Computed values

| compound | symmetry | case | theory | computed Eg [eV] | lab value |
|---|---|---|---|---|---|
| NbW4Mo5 | P4/mmm | - | DFT-HSE06 | 0.00 | - |
| MgNbZn2 | P4/mmm | - | DFT-HSE06 | 0.00 | - |
| Ca3RhCu | Pmmn | - | DFT-HSE06 | 0.00 | - |
| Sc6BiO12 | R-3 | (10-11)-oriented surface, d_slab = 11.9 Å | DFT-HSE06 | 0.00 | - |
| Cu2SnBr6 | R-3 | sheet, 2 layers | HISS | 2.21 | - |
| VMo2C2 | R-3m | - | DFT (LDA) | 0.00 | - |
| KAgF3 | Pnma | - | AM05 | 0.00 | - |
| Ta3Pd | Cmmm | - | DFT-r2SCAN | 0.00 | - |
| LiMgBN2 | I-4m2 | (100)-oriented surface, d_slab = 3.8 Å | DFT-PBEsol | 2.56 | - |
| FeRh2Ge | I4/mmm | (100)-oriented surface, d_slab = 5.9 Å | DFT-HSE06 | 0.00 | - |
| BaCaGe | Pnma | (100)-oriented surface, d_slab = 4.2 Å | SOGGA | 0.21 | - |
| BaSrAu4Al2Sn2 | Imma | - | SOGGA11 | 0.00 | - |
| TaVMo2O11 | R3m | - | TASK | 1.98 | - |
| LaY4P5 | Immm | - | DFT-HSE06 | 0.00 | - |
| SrMg2Au4Al | R-3m | - | DFT-HSE06 | 0.00 | - |
| LiSeAsS | Cm | (010)-oriented surface, d_slab = 13.2 Å | DFT-PBEsol | 0.63 | - |
| ScIn3GaN5 | R3m | (11-20)-oriented surface, d_slab = 3.4 Å | HISS | 2.61 | - |
| Ge2Sn4S4TeSe | Cm | - | OFR2 | 0.80 | - |
| ScHfSn | - | (100) film, about 8 Å thick ({110} on the underlying tetragonal axes), with Lu for the outermost Sc | MS1 | 0.00 | - |
| Sr4CaO5 | I4/m | (001)-oriented surface, d_slab = 7.6 Å | N12-SX | 3.32 | - |
| Sc4Sn2N | I4/mmm | - | HSE03 | 0.00 | - |
| Ba3Pb5Si4O16 | Pm | - | DFT (LDA) | 3.22 | - |
| Ca8Y | I4/mmm | (001)-oriented surface, d_slab = 10.9 Å | DFT-HSE06 | 0.00 | - |
| CoGeTe | Pbca | (001)-oriented surface, d_slab = 11.0 Å | DFT-HSE06 | 0.88 | bulk CoGeTe (orthorhombic, Pbca): band gap = 0.6 eV (approximate) |
| PtAg3 | Pm-3m | (311)-oriented surface, d_slab = 7.3 Å | optB88-vdW | 0.00 | - |
| Mg2SeTe | R3m | - | HSE12 | 2.86 | - |
| BaIrNiAs2 | I-4m2 | (100)-oriented surface, d_slab = 10.0 Å | DFT-HSE06 | 0.00 | - |
| Sn2SiGe4C | Pm | - | DFT-HSE06 | 0.00 | - |
| Pd4Ag3 | - | (101) slab, film thickness ~8 Å, {771}-oriented with respect to the parent cubic axes | optPBE-vdW | 0.00 | - |
| Sr4Al2Ge2BiAs | Pm | - | DFT-HSE06 | 0.00 | - |
| Sc3RuCo2Sn3 | P-62m | (10-10) surface, 12.8 Å film | DFT-HSE06 | 0.00 | - |
| BaFe2Si2 | I4/mmm | - | DFT-HSE06 | 0.00 | - |